Relaxed structures from a DFT study of O on Si's site at the I3 (T2) stacking fault on (0001) in Si (P63/mmc)

They can include metastable forms, forms that only their symmetry keeps from distorting, and reference structures, such as a clean host or a free molecule. Many lattices were held, and may come from another functional. Learned potentials proposed many of the starting structures, and made any amorphous part.

A periodic cell with the fault and a point defect at one site (1 O and 239 Si atoms), relaxed in r2SCAN:
240
Lattice="11.487 -6.632 0 0 13.264 0 0 0 31.6319" pbc="T T T"
Si 9.616 -3.448 0.039
Si 7.652 -0.053 0.016
Si 3.807 0.018 0.04
Si 11.466 -0.009 0.026
Si 1.92 3.29 0.04
Si 5.757 3.324 0.017
Si 3.781 6.654 0.016
Si 5.725 9.934 0.026
Si 1.822 10.051 0.039
O 0.604 0.353 0.336
Si 0.144 0.086 2.123
Si 9.591 3.335 2.347
Si 7.683 6.639 2.347
Si 5.762 -3.303 2.389
Si 9.58 -3.308 2.391
Si 3.878 0.018 2.397
Si 7.684 0.014 2.381
Si 5.762 3.327 2.382
Si 1.955 3.351 2.397
Si 0.02 6.642 2.389
Si 3.855 6.649 2.381
Si 1.924 9.952 2.391
Si 9.68 5.589 3.011
Si 1.943 -1.081 3.125
Si 0.035 2.226 3.127
Si 7.672 -4.424 3.178
Si 5.782 -1.094 3.192
Si 9.594 -1.093 3.183
Si 3.855 2.226 3.196
Si 7.682 2.233 3.173
Si 5.775 5.536 3.173
Si 1.943 5.556 3.192
Si 0.005 8.857 3.178
Si 3.849 8.856 3.182
Si 9.627 5.558 5.438
Si 7.668 -4.415 5.544
Si 1.916 -1.082 5.512
Si 9.588 -1.101 5.549
Si 0.02 2.202 5.513
Si 7.677 2.223 5.541
Si 5.763 5.538 5.541
Si 0.01 8.849 5.544
Si 3.84 8.854 5.549
Si 5.762 -1.096 5.556
Si 3.85 2.223 5.558
Si 1.932 5.539 5.556
Si 9.593 -3.318 6.329
Si 0.014 0.009 6.335
Si 3.838 0.006 6.336
Si 1.924 3.321 6.336
Si 5.765 3.329 6.348
Si 9.59 3.353 6.307
Si 7.699 6.629 6.307
Si 1.923 9.968 6.329
Si 5.756 -3.308 6.35
Si 7.677 0.012 6.35
Si 0.013 6.64 6.35
Si 3.849 6.643 6.35
Si 5.754 -3.312 8.718
Si 9.586 -3.314 8.704
Si 0.008 0.005 8.708
Si 3.834 0.002 8.709
Si 7.669 0.008 8.718
Si 1.919 3.32 8.709
Si 5.753 3.322 8.716
Si 9.582 3.335 8.689
Si 0.009 6.64 8.718
Si 3.841 6.638 8.718
Si 7.679 6.631 8.689
Si 1.923 9.959 8.704
Si 7.671 -4.423 9.503
Si 1.921 -1.1 9.513
Si 5.752 -1.099 9.513
Si 9.582 -1.103 9.513
Si 0.008 2.214 9.513
Si 3.836 2.215 9.509
Si 7.673 2.222 9.508
Si 1.924 5.531 9.513
Si 5.76 5.535 9.508
Si 9.583 5.533 9.513
Si 0.005 8.855 9.503
Si 3.835 8.85 9.512
Si 7.661 -4.424 11.88
Si 1.915 -1.104 11.887
Si 5.745 -1.104 11.886
Si 9.574 -1.107 11.886
Si 0.001 2.211 11.887
Si 3.83 2.211 11.884
Si 7.663 2.214 11.883
Si 1.916 5.527 11.886
Si 5.749 5.529 11.883
Si 9.574 5.527 11.886
Si -0.001 8.847 11.88
Si 3.828 8.845 11.886
Si 5.745 -3.317 12.679
Si 9.572 -3.317 12.683
Si 0 0 12.683
Si 3.829 0 12.683
Si 7.659 0.001 12.681
Si 1.915 3.316 12.683
Si 5.745 3.317 12.679
Si 9.573 3.317 12.685
Si 0 6.634 12.679
Si 3.831 6.632 12.681
Si 7.659 6.632 12.685
Si 1.913 9.948 12.683
Si 9.567 -3.319 15.037
Si 3.825 -0.003 15.037
Si 7.654 -0.002 15.036
Si 11.482 -0.002 15.034
Si 1.91 3.313 15.037
Si 5.739 3.313 15.035
Si 9.568 3.313 15.039
Si 3.825 6.629 15.036
Si 7.653 6.629 15.039
Si 11.482 6.629 15.037
Si 1.909 9.945 15.037
Si 5.74 9.944 15.034
Si 7.651 -2.214 15.834
Si 11.481 -2.213 15.833
Si 1.909 1.102 15.834
Si 5.739 1.102 15.834
Si 9.567 1.101 15.836
Si 3.824 4.419 15.834
Si 7.651 4.417 15.836
Si 11.481 4.418 15.834
Si 1.908 7.733 15.834
Si 5.737 7.735 15.836
Si 9.567 7.734 15.835
Si 3.824 11.049 15.833
Si 7.645 -2.218 18.21
Si 11.476 -2.217 18.209
Si 1.903 1.098 18.208
Si 5.733 1.098 18.21
Si 9.561 1.096 18.212
Si 3.817 4.415 18.21
Si 7.645 4.414 18.212
Si 11.475 4.414 18.209
Si 1.901 7.729 18.21
Si 5.729 7.732 18.212
Si 9.56 7.73 18.209
Si 3.818 11.046 18.209
Si 9.56 -3.323 19.004
Si 3.817 -0.007 19.006
Si 7.645 -0.01 19.01
Si 11.475 -0.009 19.012
Si 1.903 3.308 19.006
Si 5.73 3.308 19.009
Si 9.56 3.307 19.006
Si 3.815 6.625 19.01
Si 7.644 6.626 19.007
Si 11.475 6.625 19.004
Si 1.903 9.94 19.004
Si 5.73 9.941 19.012
Si 9.555 -3.327 21.357
Si 3.811 -0.009 21.36
Si 7.639 -0.015 21.366
Si 11.469 -0.013 21.369
Si 1.898 3.304 21.36
Si 5.723 3.304 21.364
Si 9.557 3.302 21.36
Si 3.807 6.622 21.366
Si 7.638 6.624 21.36
Si 11.469 6.621 21.358
Si 1.897 9.937 21.357
Si 5.723 9.939 21.369
Si 11.468 -4.431 22.153
Si 5.72 -1.114 22.167
Si 9.553 -1.122 22.167
Si 3.807 2.198 22.167
Si 7.64 2.198 22.155
Si 11.473 2.2 22.161
Si 1.896 5.51 22.166
Si 5.723 5.517 22.155
Si 9.553 5.515 22.15
Si 3.806 8.834 22.166
Si 7.642 8.835 22.162
Si 1.897 12.147 22.153
Si 11.467 -4.436 24.525
Si 5.711 -1.116 24.543
Si 9.551 -1.132 24.544
Si 3.8 2.193 24.545
Si 7.636 2.192 24.527
Si 11.472 2.202 24.536
Si 1.889 5.503 24.543
Si 5.717 5.516 24.527
Si 9.546 5.511 24.521
Si 3.796 8.837 24.544
Si 7.643 8.833 24.536
Si 1.892 12.148 24.525
Si 7.634 -0.02 25.332
Si 11.462 -0.013 25.33
Si 5.721 3.302 25.323
Si 9.549 3.3 25.322
Si 3.8 6.621 25.332
Si 7.633 6.619 25.322
Si 11.462 6.618 25.313
Si 5.72 9.933 25.33
Si 9.565 -3.345 25.363
Si 3.791 -0.016 25.359
Si 1.882 3.291 25.359
Si 1.886 9.955 25.362
Si 3.766 -0.015 27.742
Si 7.628 -0.027 27.701
Si 11.46 -0.018 27.697
Si 1.87 3.268 27.743
Si 5.726 3.306 27.689
Si 9.548 3.296 27.687
Si 3.792 6.619 27.701
Si 7.629 6.62 27.688
Si 11.425 6.596 27.674
Si 5.715 9.933 27.697
Si 1.878 9.975 27.749
Si 9.579 -3.362 27.75
Si 5.702 -1.122 28.495
Si 9.553 -1.135 28.501
Si 3.82 2.205 28.503
Si 7.637 2.189 28.487
Si 11.461 2.193 28.494
Si 1.88 5.499 28.495
Si 5.715 5.519 28.487
Si 9.52 5.496 28.505
Si 3.794 8.84 28.501
Si 7.63 8.828 28.494
Si 11.473 -4.521 28.612
Si 1.822 12.195 28.61
Si 7.658 2.178 30.849
Si 5.717 5.543 30.849
Si 9.594 5.537 30.841
Si 9.588 -1.192 30.864
Si 5.705 -1.128 30.857
Si 3.846 2.221 30.868
Si 11.455 2.207 30.857
Si 1.876 5.505 30.857
Si 7.64 8.816 30.857
Si 3.762 8.899 30.864
Si 1.736 -0.907 31.026
Si 0.085 1.958 31.028
Si 9.55 3.333 31.619
Si 7.663 6.604 31.619

A periodic cell with the fault and a point defect at one site (1 O and 239 Si atoms), relaxed in r2SCAN:
240
Lattice="11.487 -6.632 0 0 13.264 0 0 0 31.6319" pbc="T T T"
Si 5.706 -3.294 0.033
Si 9.526 -3.315 0.002
Si 7.66 0.043 0.019
Si 11.459 0.007 0.022
Si 1.811 3.22 -0.003
Si 5.725 3.339 0.022
Si 9.605 3.457 -0.002
Si 3.79 6.614 0.019
Si 7.636 6.672 0.002
Si 3.842 0.021 0.068
Si 1.901 9.932 0.068
O 0.697 -0.386 0.625
Si 0.238 -0.135 2.231
Si 9.61 -3.354 2.362
Si 5.771 -3.333 2.397
Si 3.901 -0.015 2.427
Si 7.71 -0.02 2.384
Si 1.94 3.292 2.36
Si 5.773 3.296 2.387
Si 9.606 3.306 2.36
Si 0.032 6.615 2.387
Si 3.871 6.596 2.384
Si 7.71 6.617 2.362
Si 1.963 9.893 2.427
Si 0.05 2.11 3.069
Si 9.686 5.534 3.067
Si 7.693 -4.443 3.173
Si 5.808 -1.124 3.203
Si 9.62 -1.142 3.178
Si 3.858 2.2 3.192
Si 7.696 2.195 3.173
Si 1.947 5.501 3.173
Si 5.799 5.503 3.177
Si 0.023 8.823 3.192
Si 3.876 8.795 3.203
Si 2.034 -1.174 3.27
Si 9.611 -1.135 5.546
Si 0.039 2.151 5.475
Si 7.695 2.192 5.544
Si 1.948 5.501 5.544
Si 5.787 5.506 5.546
Si 9.642 5.521 5.474
Si 7.689 8.823 5.542
Si 5.788 -1.125 5.568
Si 3.861 2.196 5.558
Si 0.027 8.82 5.558
Si 3.867 8.812 5.568
Si 1.972 12.124 5.611
Si 9.622 -3.356 6.319
Si 1.929 3.285 6.327
Si 5.78 3.297 6.349
Si 9.605 3.317 6.327
Si 0.033 6.607 6.349
Si 7.716 6.606 6.319
Si 0.042 13.238 6.347
Si 3.88 -0.013 6.372
Si 7.704 -0.019 6.353
Si 3.867 6.6 6.353
Si 1.949 9.908 6.372
Si 5.78 9.925 6.36
Si 9.606 -3.339 8.698
Si 3.862 -0.014 8.736
Si 7.69 -0.015 8.722
Si 1.931 3.294 8.704
Si 5.77 3.299 8.718
Si 9.598 3.31 8.704
Si 0.026 6.615 8.718
Si 3.856 6.61 8.722
Si 7.693 6.612 8.698
Si 1.941 9.924 8.735
Si 5.772 9.93 8.726
Si 0.025 13.247 8.718
Si 5.776 -1.122 9.526
Si 9.601 -1.129 9.512
Si 0.024 2.192 9.52
Si 3.85 2.201 9.518
Si 7.687 2.198 9.515
Si 1.938 5.505 9.515
Si 5.777 5.512 9.512
Si 9.599 5.513 9.52
Si 0.017 8.827 9.518
Si 3.858 8.821 9.526
Si 7.691 8.822 9.507
Si 1.94 12.142 9.52
Si 7.677 -4.433 11.883
Si 5.76 -1.115 11.896
Si 9.588 -1.119 11.886
Si 0.015 2.201 11.892
Si 3.842 2.204 11.89
Si 7.674 2.202 11.889
Si 1.928 5.515 11.889
Si 5.762 5.518 11.886
Si 9.587 5.517 11.892
Si 0.01 8.833 11.89
Si 3.845 8.831 11.896
Si 1.928 12.149 11.892
Si 9.586 -3.326 12.687
Si 3.842 -0.007 12.685
Si 7.674 -0.009 12.686
Si 1.927 3.308 12.689
Si 5.757 3.308 12.684
Si 9.584 3.307 12.689
Si 0.012 6.622 12.684
Si 3.843 6.62 12.686
Si 7.672 6.624 12.687
Si 1.926 9.938 12.685
Si 5.76 9.936 12.685
Si 0.013 13.255 12.688
Si 5.75 -3.32 15.038
Si 9.576 -3.319 15.041
Si 0.004 -0.003 15.04
Si 3.833 -0.002 15.038
Si 7.664 -0.002 15.039
Si 1.918 3.314 15.042
Si 5.748 3.314 15.038
Si 9.576 3.313 15.042
Si 0.003 6.629 15.038
Si 3.834 6.628 15.039
Si 7.662 6.63 15.041
Si 1.918 9.945 15.038
Si 9.575 -5.529 15.836
Si 3.832 -2.213 15.831
Si 7.66 -2.212 15.837
Si 1.917 1.103 15.835
Si 5.747 1.104 15.833
Si 9.575 1.103 15.837
Si 0.003 4.42 15.837
Si 3.832 4.419 15.837
Si 7.66 4.419 15.837
Si 1.917 7.734 15.833
Si 5.745 7.735 15.837
Si 0.003 11.051 15.835
Si 9.564 -5.521 18.209
Si 3.819 -2.204 18.205
Si 7.647 -2.204 18.211
Si 11.479 -2.204 18.211
Si 1.906 1.112 18.209
Si 5.734 1.112 18.207
Si 9.563 1.11 18.212
Si 3.821 4.429 18.212
Si 7.649 4.426 18.212
Si 11.478 4.427 18.209
Si 1.905 7.743 18.207
Si 5.733 7.745 18.211
Si 11.478 -6.626 19.004
Si 5.729 -3.307 19.008
Si 9.562 -3.308 19.003
Si 3.819 0.007 19.002
Si 7.645 0.007 19.008
Si 11.478 0.009 19.008
Si 1.906 3.323 19.006
Si 5.732 3.322 19.008
Si 9.563 3.322 19.007
Si 3.818 6.641 19.008
Si 7.647 6.639 19.004
Si 1.905 9.954 19.002
Si 11.468 -6.62 21.356
Si 5.716 -3.299 21.363
Si 9.552 -3.301 21.355
Si 3.809 0.013 21.355
Si 7.633 0.014 21.362
Si 11.468 0.016 21.362
Si 1.897 3.327 21.36
Si 5.721 3.326 21.362
Si 9.556 3.328 21.36
Si 3.806 6.649 21.362
Si 7.637 6.644 21.355
Si 1.895 9.961 21.355
Si 7.633 -4.406 22.142
Si 11.466 -4.408 22.15
Si 1.897 -1.093 22.15
Si 5.716 -1.088 22.166
Si 9.55 -1.089 22.151
Si 3.807 2.218 22.164
Si 7.639 2.226 22.155
Si 11.472 2.228 22.163
Si 1.893 5.538 22.155
Si 5.72 5.541 22.151
Si 9.552 5.54 22.15
Si 3.802 8.86 22.166
Si 7.619 -4.397 24.51
Si 11.456 -4.402 24.521
Si 1.887 -1.087 24.52
Si 5.697 -1.078 24.544
Si 9.538 -1.081 24.522
Si 3.795 2.218 24.541
Si 7.628 2.233 24.527
Si 11.466 2.24 24.54
Si 1.883 5.545 24.527
Si 5.707 5.548 24.522
Si 9.542 5.547 24.521
Si 3.784 8.873 24.544
Si 11.463 -6.616 25.313
Si 5.708 -3.293 25.325
Si 9.534 -3.296 25.306
Si 7.621 0.023 25.327
Si 11.454 0.023 25.322
Si 1.882 3.333 25.328
Si 5.709 3.336 25.323
Si 9.544 3.339 25.329
Si 3.793 6.656 25.327
Si 7.623 6.658 25.307
Si 3.774 0.013 25.375
Si 1.878 9.992 25.375
Si 11.433 -6.599 27.675
Si 5.692 -3.285 27.692
Si 9.513 -3.283 27.669
Si 7.606 0.034 27.696
Si 11.446 0.025 27.689
Si 1.874 3.328 27.699
Si 5.703 3.342 27.69
Si 9.543 3.348 27.7
Si 3.775 6.662 27.695
Si 7.601 6.669 27.67
Si 3.729 0.005 27.768
Si 1.861 10.035 27.767
Si 7.604 -4.389 28.478
Si 11.414 -4.388 28.472
Si 5.689 -1.076 28.498
Si 9.525 -1.076 28.481
Si 3.795 2.23 28.503
Si 7.624 2.249 28.492
Si 11.454 2.234 28.502
Si 1.866 5.541 28.491
Si 5.696 5.556 28.482
Si 9.51 5.576 28.474
Si 3.777 8.878 28.498
Si 1.785 -1.028 28.697
Si 11.33 -4.525 30.804
Si 7.596 -4.386 30.843
Si 9.548 -1.093 30.843
Si 5.721 5.545 30.844
Si 9.589 5.718 30.806
Si 5.729 -1.082 30.861
Si 3.799 2.223 30.868
Si 11.462 2.233 30.868
Si 7.67 2.285 30.855
Si 1.857 5.483 30.854
Si 3.797 8.845 30.861
Si 1.821 -1.047 31.178

A periodic cell with the fault and a point defect at one site (1 O and 239 Si atoms), relaxed in r2SCAN:
240
Lattice="11.487 -6.632 0 0 13.264 0 0 0 31.6319" pbc="T T T"
Si 3.61 -0.028 0.007
Si 7.591 -0.024 0.021
Si 9.584 3.248 0.017
Si 5.746 3.296 0.025
Si 0.001 6.581 0.036
Si 3.898 6.608 0.021
Si 7.878 6.604 0.007
Si 1.903 9.88 0.017
Si 5.741 9.928 0.025
Si 9.564 -3.324 0.074
Si 1.925 3.308 0.074
Si 0 0.235 2.222
Si 5.747 -3.276 2.391
Si 9.552 -3.246 2.43
Si 3.809 0.036 2.367
Si 7.645 0.061 2.387
Si 1.936 3.387 2.43
Si 5.741 3.356 2.391
Si 9.591 3.374 2.377
Si 0 6.664 2.4
Si 3.842 6.693 2.388
Si 7.678 6.668 2.367
Si 1.896 10.006 2.377
Si 1.847 -1.005 3.096
Si 9.64 5.627 3.096
Si 7.654 -4.389 3.195
Si 5.733 -1.058 3.175
Si 9.555 -1.039 3.202
Si 3.834 2.243 3.195
Si 0.001 2.319 3.229
Si 7.666 2.277 3.184
Si 1.933 5.593 3.202
Si 5.754 5.573 3.175
Si 0 8.881 3.183
Si 3.822 8.909 3.184
Si 5.738 -1.064 5.547
Si 1.888 -1.048 5.498
Si 5.75 5.568 5.547
Si 9.6 5.584 5.499
Si 7.654 -4.386 5.561
Si 9.566 -1.058 5.567
Si 3.834 2.246 5.561
Si 0.001 2.266 5.588
Si 7.662 2.257 5.552
Si 1.922 5.574 5.568
Si 0.001 8.878 5.551
Si 3.826 8.889 5.552
Si 3.814 0.03 6.336
Si 9.579 3.372 6.33
Si 7.674 6.662 6.336
Si 1.908 10.004 6.33
Si 5.741 -3.275 6.353
Si 9.563 -3.271 6.364
Si 0 0.047 6.354
Si 7.65 0.045 6.356
Si 1.924 3.361 6.365
Si 5.747 3.357 6.353
Si 0 6.671 6.362
Si 3.838 6.678 6.356
Si 5.744 -3.285 8.722
Si 9.57 -3.283 8.731
Si 0 0.031 8.723
Si 3.821 0.026 8.712
Si 7.654 0.033 8.724
Si 1.918 3.349 8.732
Si 5.744 3.347 8.722
Si 9.574 3.354 8.707
Si 0 6.664 8.729
Si 3.833 6.665 8.724
Si 7.666 6.658 8.712
Si 1.913 9.986 8.707
Si 7.657 -4.396 9.52
Si 1.913 -1.076 9.524
Si 5.739 -1.074 9.519
Si 9.57 -1.072 9.526
Si 0.001 2.241 9.524
Si 3.831 2.235 9.52
Si 7.662 2.245 9.517
Si 1.918 5.56 9.527
Si 5.749 5.558 9.519
Si 9.575 5.556 9.524
Si 0.001 8.878 9.513
Si 3.826 8.877 9.517
Si 7.657 -4.406 11.893
Si 1.915 -1.088 11.895
Si 5.742 -1.087 11.892
Si 9.572 -1.087 11.897
Si 0 2.228 11.895
Si 3.83 2.226 11.893
Si 7.661 2.23 11.89
Si 1.916 5.545 11.897
Si 5.745 5.545 11.892
Si 9.573 5.544 11.896
Si 0 8.864 11.889
Si 3.827 8.862 11.89
Si 5.742 -3.3 12.687
Si 9.571 -3.3 12.689
Si 0 0.016 12.691
Si 3.829 0.016 12.692
Si 7.656 0.018 12.688
Si 1.916 3.332 12.689
Si 5.745 3.332 12.687
Si 9.573 3.332 12.691
Si 7.658 6.648 12.692
Si 0 6.651 12.688
Si 3.831 6.65 12.689
Si 1.914 9.965 12.691
Si 5.743 -3.31 15.041
Si 9.572 -3.31 15.041
Si 0 0.006 15.044
Si 3.83 0.006 15.044
Si 7.658 0.007 15.041
Si 1.916 3.322 15.041
Si 5.744 3.322 15.041
Si 9.573 3.322 15.044
Si 0 6.64 15.041
Si 3.83 6.64 15.042
Si 7.658 6.638 15.044
Si 1.915 9.954 15.044
Si 9.572 -5.522 15.838
Si 3.83 -2.206 15.839
Si 7.658 -2.205 15.836
Si 1.915 1.11 15.838
Si 5.744 1.111 15.839
Si 9.573 1.11 15.839
Si 0 4.427 15.835
Si 3.83 4.427 15.836
Si 7.658 4.426 15.839
Si 1.915 7.741 15.839
Si 5.744 7.743 15.839
Si 0 11.058 15.839
Si 7.658 -2.218 18.209
Si 1.915 1.098 18.212
Si 5.745 1.098 18.213
Si 9.573 1.096 18.213
Si 0 4.413 18.208
Si 3.829 4.414 18.209
Si 7.657 4.414 18.213
Si 1.914 7.728 18.213
Si 5.742 7.73 18.213
Si 9.572 7.73 18.212
Si 0 11.046 18.212
Si 3.83 11.046 18.213
Si 9.573 -3.324 19.005
Si 3.83 -0.008 19.008
Si 7.659 -0.011 19.009
Si 1.915 3.308 19.005
Si 5.742 3.307 19.009
Si 9.572 3.307 19.006
Si 0 6.62 19.01
Si 3.828 6.621 19.009
Si 7.658 6.624 19.008
Si 1.916 9.939 19.006
Si 5.745 9.939 19.009
Si 0 13.256 19.006
Si 9.572 -3.334 21.358
Si 3.828 -0.016 21.361
Si 7.659 -0.023 21.362
Si 1.914 3.298 21.358
Si 5.74 3.297 21.362
Si 9.571 3.296 21.358
Si 0 6.606 21.364
Si 3.827 6.609 21.362
Si 7.658 6.616 21.361
Si 1.916 9.928 21.358
Si 5.746 9.929 21.362
Si 0 13.246 21.358
Si 0 8.819 22.147
Si 5.742 -1.125 22.156
Si 9.572 -1.13 22.167
Si 0 2.194 22.151
Si 3.824 2.193 22.163
Si 7.656 2.188 22.153
Si 1.915 5.502 22.167
Si 5.745 5.507 22.156
Si 9.573 5.506 22.152
Si 3.831 8.82 22.153
Si 7.663 8.825 22.163
Si 1.914 12.138 22.152
Si 5.742 -1.135 24.527
Si 9.573 -1.148 24.544
Si 0 2.185 24.522
Si 3.819 2.185 24.538
Si 7.654 2.175 24.523
Si 1.914 5.484 24.544
Si 5.745 5.497 24.527
Si 9.573 5.497 24.523
Si 0 8.805 24.515
Si 3.833 8.807 24.523
Si 7.668 8.817 24.538
Si 1.914 12.129 24.523
Si 3.827 -0.029 25.326
Si 7.657 -0.036 25.332
Si 5.742 3.285 25.325
Si 9.573 3.278 25.309
Si 0 6.597 25.329
Si 3.83 6.596 25.332
Si 7.66 6.603 25.326
Si 1.914 9.91 25.308
Si 5.745 9.917 25.325
Si 0 13.242 25.314
Si 9.587 -3.359 25.366
Si 1.9 3.273 25.366
Si 3.825 -0.03 27.695
Si 7.654 -0.047 27.703
Si 5.743 3.281 27.693
Si 9.574 3.264 27.672
Si 0 6.587 27.698
Si 3.833 6.585 27.702
Si 7.662 6.602 27.696
Si 1.913 9.895 27.671
Si 5.744 9.913 27.693
Si 0 13.231 27.679
Si 9.605 -3.38 27.754
Si 1.882 3.253 27.754
Si 9.574 -1.15 28.505
Si 5.729 -1.141 28.499
Si 3.828 2.182 28.503
Si 7.657 2.171 28.484
Si 1.914 5.482 28.505
Si 5.758 5.49 28.499
Si 9.579 5.473 28.456
Si 0 8.797 28.485
Si 3.83 8.803 28.484
Si 7.66 8.814 28.503
Si 1.909 12.105 28.455
Si 0 2.112 28.662
Si 7.648 2.183 30.85
Si 9.858 5.409 30.793
Si 3.84 8.815 30.849
Si 1.631 12.042 30.792
Si 5.619 -1.121 30.865
Si 9.547 -1.129 30.869
Si 3.811 2.19 30.869
Si 1.941 5.503 30.869
Si 5.869 5.512 30.865
Si 0 8.763 30.853
Si 7.677 8.822 30.869
Si 0.001 2.129 31.108
O 0.001 12.396 31.077
